Simulation summary

We ran detailed balance with unit sticking on rev-vdW-DF2 on HN(CH3)2/ScSi(010) (Sc/Si-terminated, axis convention c < a < b) (remark: this method missed its lab check on binding energies) and found that its log10 k_des (s⁻¹) at 200 °C is 4.6, its log10 k_des (s⁻¹) at 300 °C is 6.6 and its log10 k_des (s⁻¹) at 400 °C is 8.0.

When a surface O atom (bonded to 2 Zr, and to Mo of the adsorbate; 0.4 Å above the adsorbate-free surface's top heavy atom; one of 2 alike) beside reacted MoO2Cl2 (split into ClMoO2 (on O and Zr) and Cl (on Zr)) on pristine (001) facet of m-ZrO2 (at a coverage of 0.93/nm²) is calculated with PBEsol ΔSCF on r2SCAN+rVV10 geometries (remark: its lab check passed, but had no case like this; the surface is metastable, as it has a lower form; other products may be lower), the O 1s core-level binding energy (CLBE, from the surface's pre-adsorption vacuum level, aligned to one measured peak) is 536.08 eV and the O 1s BE shift from the substrate signal is 0.27 eV.

We ran HSE06 on r2SCAN geometries on an In atom (neighbours O at 2.03, 2.08, 2.10 and 2.12 Å; nearest metal In at 3.22 Å; 2.25 Å from the defect) at an O vacancy (charge +2; the missing O was bonded to 4 In; nearest metals In at 2.2 Å, In at 2.4 Å, In at 2.7 Å, In at 2.8 Å and In at 3.5 Å) in amorphous indium gallium zinc oxide with an atomic ratio of In:Ga:Zn = 10:1:1 (remark: such values missed their lab check, which had only other elements; a learned potential made the glass) and found that its C_Q (e²qQ/h) of ¹¹⁵In is 447 MHz and its quadrupolar asymmetry parameter ηQ is 0.74.

When an O atom (bonded to 1 In and 3 Zn; 2.63 Å from the defect) at an O vacancy with one H 2.1 Å away (charge -1; as H on metal; the missing O was bonded to 2 In and 2 Zn; the metals nearest to the vacant site are In at 1.4 Å, Zn at 2.2 Å, Zn at 2.6 Å, Zn at 2.7 Å and In at 2.7 Å) in amorphous In-Ga-Zn oxide (In:Ga:Zn = 5:1:6) is calculated with r2SCAN (remark: not checked against measurements; a learned potential made the glass; the structure isn't a minimum in HSE06; it may ionize in a larger cell; metals trap two of the electrons, and in HSE06 such forms are almost never as stable as charge +1; without the cell's charged background, about 0.2 eV higher per unit of positive charge; with the core hole its sign may differ), the initial-state contribution to the O 1s binding energy shift from the average over O atoms in the defect-free film is -0.03 eV and the initial-state contribution to the O 1s binding energy shift, referenced to the same atom with no defect present is -0.16 eV.

When a Sb atom occupying a N lattice site in aluminum nitride (charge +1, spin 1/2, about C3v symmetry, nucleus: N with 4 Al at 1.87 to 1.90 Å, 3.07 Å from the atom with the most spin, mean of 3 alike) is calculated with HSE06, the p-projected spin magnetization within the atom's PAW sphere is 0.051 electrons.

We ran RPBE//rev-vdW-DF2 on O abstraction from HCHO* forming CH2* and O* on Mo(110) functionalized with 2.3 acac per nm² (1.75 nm² cell, acac: acetylacetonate) (remark: the layer has a lower arrangement that the search missed; the clean surface's cell may differ in width) and found that its change in transition-state energy from the clean surface, with both energies relative to the gas is 0.93 eV.

We ran LC-ωPBE-D3(BJ)/SMD//B3LYP-D4 on the Sn–O bond-breaking reaction of HCl with the Sn(CH3)2(OH)-OSn(OH)2CH3 cluster (Sn-oxo photoresist model) in water (via initial addition of the incoming ligand to the metal, 1 M etchant as a preformed complex, 3 added explicit waters) (remark: this method missed its lab check; no saddle was found, so a constrained structure stands in for it; includes the metal's uptake of water; the metal may hold too few waters; forms with a further bridge, which can be much lower, were left out) and found that its Gibbs free energy change ΔG on going from the separated reactants to the second TS (Sn–O scission) at 25 °C is -31.9 kJ/mol.

When titanium aluminide (P4/mmm) (L1₀, uniaxial compressive stress along [110], all other stress components zero) is calculated with r2SCAN, the compressive true stress σ_true at 0.8% compressive strain is 1.39 GPa, the compressive true stress σ_true at 2% compressive strain is 3.64 GPa, the compressive true stress σ_true at 4% compressive strain is 7.86 GPa, the compressive true stress σ_true at 6% compressive strain is 12.7 GPa, the compressive true stress σ_true at 8% compressive strain is 18.0 GPa and the compressive true stress σ_true at 10% compressive strain is 23.8 GPa.

We ran LC-ωPBE-D3(BJ)/SMD//B3LYP-D4 on Al(NH2)2(NH3)–NHAl(NH2)2(NH3) + H3O⁺(aq) (Al–N acid hydrolysis, AlN cluster model) (explicit solvation by 3 extra waters, 1 molar etchant, hydrolytic mechanism) (remark: this method missed its lab check; includes the metal's uptake of water; the metal may hold too few waters; forms with a further bridge, which can be much lower, were left out) and found that its Gibbs free energy of the reactant complex relative to the separated reactants at 25 °C is -371.4 kJ/mol, its ΔG‡ (Al–N cleavage, 25 °C, vs. separated reactants) is -314.0 kJ/mol and its free energy of the product complex with respect to the isolated reactants at 25 °C is -367.9 kJ/mol.

When the reaction WCl5 → WCl4* + Cl* (dissociative adsorption) on bare Pt(111) (1.07 nm² cell) is calculated with rev-vdW-DF2//r2SCAN+rVV10 (remark: not checked against measurements; its electronic state is in doubt), the pre-reaction adsorption energy, negative when bound is -2.42 eV, the energy change on going from the separated reactants to the product is -2.88 eV and the energy change from the separated reactants to the product, at the best site located is -2.92 eV.

We ran r2SCAN+rVV10 on a freestanding HfO2 membrane with (101) faces and 5 cation layers, derived from the tetragonal P42/nmc polymorph (indexed with a = 3.6 Å, b = 3.6 Å, c = 5.2 Å, 4 × (O → 2 F) per 45 Å² surface cell on each side) (remark: not checked against measurements; it may have no barrier to the lower form; only metastable) and found that its magnitude of the lateral cation–anion polar displacement at the film's mid-thickness is 0.078 Å and its abs. OOP polar displacement, cations vs. anions, film center is 0.001 Å.

When a 3-atom Pd cluster on bare ZrN(100) (lowest form found, unreacted with the surface) is calculated with PBEsol (remark: the same calculation in r2SCAN+rVV10 missed its lab check; the flat form isn't level), the energy per atom to break the cluster up completely into isolated adatoms on the surface is 0.40 eV, the energy required to detach a single atom from the cluster onto the bare surface as an isolated adatom is 0.50 eV, the formation energy per metal atom (reference: bulk metal) is 0.71 eV and the Eb = (E_slab + n E_atom − E_cluster/slab)/n is 3.74 eV.

When interstitial H near the interface of SiO2 on relaxed Si0.25Ge0.75(001) (0.6 Å into the Si0.25Ge0.75 from interface 2, bonded to 2 Si at charge +1, bonded to 1 Si at charge -1) is calculated with HISS (remark: one site in one model; a metastable level in HSE06; its rebonding leaves an atom further out short of a bond; the same calculation in HSE06 missed its lab check), the ε(+1/0) − E_VBM, Si0.25Ge0.75 is 0.65 eV and the ε(0/-1) − E_VBM, Si0.25Ge0.75 is 0.23 eV.

We ran PBEsol ΔSCF on r2SCAN+rVV10 geometries on an O atom (in CHO2; bonded to C, and to La of the surface; accepting an H bond from O) of the adsorbed product of the step OH* + HCOOH → O2CH* + H2O on hydroxylated (0001) surface of hexagonal La2O3 with 10.0 OH groups per nm² (at a coverage of 0.83/nm²) (remark: not checked against measurements; one of several forms of this termination; the surface is metastable, as it has a lower form; the product may have lower forms; a little less sure, as it converged slowly) and found that its O 1s core-electron binding energy shift (ΔCEBE) relative to O bound to C in an isolated HCOOH molecule is -3.02 eV.

When aqueous [FeI2(H2O)4]⁺ (octahedral, sextet) is calculated with B3LYP-D4/C-PCM with no outer waters, the highest normal-mode frequency (harmonic) is 3814 1/cm.

We ran PBE0-D4//rev-vdW-DF2 on solid Cd(C6H10NS2)2(py) (C6H10NS2 has SMILES S=C([S-])N1CCCCC1) (molecular crystal in the P21/c structure, primitive cell of 4 formula units) (remark: the same calculation in rev-vdW-DF2 missed its lab check on differences between like compounds) and found that its sublimation energy excluding zero-point and thermal contributions is 187.8 kJ/mol, its sublimation enthalpy at 298 K from the static energy with a −2RT correction is 182.8 kJ/mol and its DFT-D4 dispersion term in the electronic sublimation energy is 190.6 kJ/mol.

We ran r2SCAN on an N dangling bond backed by two Ga and one Al, with the N replaced by Se, near the Si3N4/polar Al0.25Ga0.75N interfaces (1.1 Å deep in Al0.25Ga0.75N, interface 2, N-face (000-1) Al0.25Ga0.75N/Si3N4) (remark: one site in one model; shallow levels aren't counted) and found that its thermodynamically stable charge state for all Fermi levels in the Al0.25Ga0.75N gap is 0.00 e.

We ran transition-state theory with Eckart tunneling on PBE0-D3(BJ)//ωB97X-D3(BJ) on the gas-phase protolysis Ti(OH)I3 + H2O → Ti(OH)2I2 + HI (remark: the same calculation in ωB97M-V missed its lab check on rates; a structure keeps a stray imaginary mode) and found that its log10 k at 100 °C (high-pressure limit, k in cm³ molecule⁻¹ s⁻¹) is -17.3, its log10 k at 200 °C (high-pressure limit, k in cm³ molecule⁻¹ s⁻¹) is -16.5, its log10 k at 300 °C (high-pressure limit, k in cm³ molecule⁻¹ s⁻¹) is -15.9 and its log10 k at 400 °C (high-pressure limit, k in cm³ molecule⁻¹ s⁻¹) is -15.4.

When a Ga atom (bonded to 5 O; to 4 O without the defect; 3.95 Å from the defect) at an O vacancy (charge +2; the missing O was bonded to 2 Ga and 1 Zn; nearest metals Zn at 2.2 Å, Ga at 2.9 Å, Ga at 3.4 Å, Ga at 3.4 Å and Zn at 3.4 Å) in amorphous Ga-Zn oxide (Ga:Zn = 2:1) is calculated with HSE06 on r2SCAN geometries (remark: such values missed their lab check; a learned potential made the glass; includes a lasting rearrangement of the glass), the ⁷¹Ga C_Q is -16.9 MHz.

We ran RPBE//rev-vdW-DF2 on the reaction Ir(EtCp)(chd)(g) + 7 NH3(g) → Ir(s) + C6H6(g) + 7 HCN(g) + 25/2 H2(g) (chd: 1,3-cyclohexadiene) (remark: this method missed its lab check, putting depositions too far uphill) and found that its electronic contribution to the reaction energy is 13.53 eV, its reaction free energy ΔG(T = 200 °C, pi = 1 bar for each gas) is 2.58 eV, its reaction free energy ΔG(T = 300 °C, pi = 1 bar for each gas) is 0.90 eV and its reaction free energy ΔG(T = 400 °C, pi = 1 bar for each gas) is -0.81 eV.

When the reaction Co(iPr-amd)2* → Co(CH3CH(CH3)NC(CH2)NCH(CH3)CH3)(iPr-amd)* + H* on Si-terminated CoSi2(111) precovered with 6.1 H per nm² (1.49 nm² cell, iPr-amd: N,N'-diisopropylacetamidinate) is calculated with harmonic transition-state theory on r2SCAN+rVV10//rev-vdW-DF2 (remark: the same calculation in rev-vdW-DF2 missed its lab check on clean surfaces' barriers; any barrier to entering the layer is left out; may be too fast, as any rise to the separated fragments isn't counted; may be bound too weakly, as this method favours another spin), the log10 of the reactive uptake coefficient at 300 °C, excluding site blocking by the layer is -0.2.

When an O atom (bonded to 2 In, 1 Ga and 1 Zn at 1.88 to 2.44 Å) in amorphous indium gallium zinc oxide with an atomic ratio of In:Ga:Zn = 3:2:1 (pristine, quenched model 5) is calculated with LAK on r2SCAN geometries (remark: such values missed their lab check; a learned potential made the glass), the ¹⁷O quadrupole coupling C_Q (eQV_zz/h) is -3.33 MHz.

We ran PBEsol on r2SCAN+rVV10 geometries on a freestanding (001)-oriented Hf0.5Zr0.5O2 thin film 6 cation layers thick, cut from the ferroelectric orthorhombic Pca2_1 phase (polar axis c, Hf and Zr in alternate planes, with 1 × (O replaced by N on the positive face and O replaced by F on the negative face) per 26 Å² cell) (remark: not checked against measurements; rough, as the bare film leaves this phase) and found that its energy change from the bare film (per pair of charges put on the faces, taking up HF and NH3 and giving off H2O, negative if favorable) is 2.311 eV.

We ran optB86b-vdW on a 4-layer stack of InSe in AbbA CaaC BccB CbbC stacking (sites lettered from the bottom, anions in capitals) (remark: not checked against measurements; sensitive to the choice of valence shells) and found that its binding energy per pair of adjacent layers is 18.72 meV Å⁻².

We ran r2SCAN on a Sc atom occupying an Al lattice site in rhombohedral perovskite LAO (ground-state structure at each charge state q) (remark: rough, as the host's stress is far from linear; not checked against measurements) and found that its V_rel (q = 0) is 12.6 Å³, its formation energy sensitivity to equibiaxial tensile strain in the (001) plane for the defect with charge 0, ∂E_form/∂ε is -264 meV/% and its strain coefficient of the formation energy for uniaxial stress along [100], tension positive, charge state q = 0 is -59 meV/%.

When Ca on Y's site next to Hf on Y's site in cubic Y2O3 (Ia-3) (in its lowest form at each charge) is calculated with HSE06 (remark: the supercell may bias an open shell's anisotropy; not checked against measurements), the change in defect formation energy at -1.5% volumetric strain under hydrostatic deformation, charge state +1, Fermi level at the VBM is -64 meV, the change in defect formation energy at +1.5% volumetric strain under hydrostatic deformation, charge state +1, Fermi level at the VBM is 59 meV, the change in defect formation energy at -2% biaxial strain in the (001) plane, most favorable orientation, charge state +1, Fermi level at the VBM is -105 meV, the change in defect formation energy at +2% biaxial strain in the (001) plane, most favorable orientation, charge state +1, Fermi level at the VBM is 58 meV, the change in defect formation energy at -1% strain under uniaxial stress along [110] for charge state +1, most favorable orientation, Fermi level at the VBM is -42 meV and the change in defect formation energy at +1% strain under uniaxial stress along [110] for charge state +1, most favorable orientation, Fermi level at the VBM is 3 meV.

We ran PBEsol on HSE06 geometries on Re on Ga's site in β-Ga2O3 (C2/m) (charge +1, spin 3/2, on the Ga site with 6 O at a mean 2.00 Å, about Cs symmetry, nucleus: O with 2 Ga at 1.86 to 1.98 Å and 1 Re at 2.00 Å, 2.0 Å from the atom with the most spin, mean of 2 alike) and found that its ¹⁷O isotropic hyperfine coupling constant is -1.43 MHz, its anisotropic ¹⁷O hyperfine coupling constant b (A∥ = a + 2b) is -3.61 MHz, its CQ(¹⁷O) is 4.78 MHz and its Voronoi spin population of the atom is 0.136 electrons.

We ran rev-vdW-DF2 on an ordered monolayer of the aminosilane C14H16F17NSi (O-H* + R-SiMe2(NMe2) → O-SiMe2R* + HNMe2, R = 1H,1H,2H,2H-perfluorodecyl) on hydroxylated wurtzite ZnO(0001), with 5.6 bridging OH per nm² (2.22 molecules per nm², 2 per cell) (remark: not checked against measurements; the polar slab has an unscreened field) and found that its monolayer formation energy per molecule from the uncoated substrate and the vapor (negative values favorable) is -1.43 eV and its SAM formation energy per area vs the unfunctionalized surface and gas-phase precursor (favorable when negative) is -3.2 eV/nm².

When an O atom (neighbours In at 2.10 Å (which has 6 O), Zn at 2.11 Å (4 O), In at 2.13 Å (6 O), In at 2.15 Å (5 O)) in amorphous indium gallium zinc oxide with an atomic ratio of In:Ga:Zn = 2:1:1 (defect-free, melt-quenched sample 7, broadened by 1 eV, energy scale aligned to the experimental peak of ZnO) is calculated with LAK with a full core hole on r2SCAN geometries (remark: not checked against measurements; a learned potential made the glass), the O K-edge XAS peak cross-section (1st of 2 peaks) is 0.83 Mb and the cross section at the 2nd of 2 maxima in the O K-edge NEXAFS is 0.87 Mb.

We ran HSE06 on r2SCAN geometries on an Sn atom inserted into amorphous LaAlO3 (charge q = +1, EF − E_VBM = Eg/2, mean of the per-cell minimum-energy sites) (remark: not checked against measurements; a learned potential made the glass) and found that its formation energy with μ_Sn set to the energy of an isolated Sn atom is -1.42 eV.

We ran HISS on interstitial silicon near the interface of SiO2 on Si3N4 (a-Si3N4 at 6.6 Å from interface 2, charge state +4: 4 N, charge state -2: 1 H + 2 N + 1 Si) (remark: one site in one model; a metastable level in HSE06; its rebonding leaves an atom further out short of a bond; the defect moves or rebonds away from this site; not converged with the cell's size; the same calculation in HSE06 missed its lab check) and found that its Fermi level above the amorphous Si3N4 VBM at which charge states +2 and +1 have equal formation energy is 2.63 eV and its Fermi level above the amorphous Si3N4 VBM at which charge states +1 and 0 have equal formation energy is 2.33 eV.

When a surface Ti atom (bonded to 7 Si, and to O and C of the adsorbate; level with the adsorbate-free surface's top heavy atom) beside intact adsorbed COS on pristine C54 TiSi2(001) (at a coverage of 0.64/nm²) is calculated with RPBE ΔSCF on r2SCAN+rVV10 geometries (remark: its lab check passed, but had no case like this; the thin slab distorts; the surface is metastable, as it has a lower form; partly dissociated, with a bond stretched by over 18%; its calibration, in a metal, may not carry over), the binding energy of the Ti 2p3/2 photoemission line (zero at the Fermi level, calibrated using one measured line) is 454.01 eV.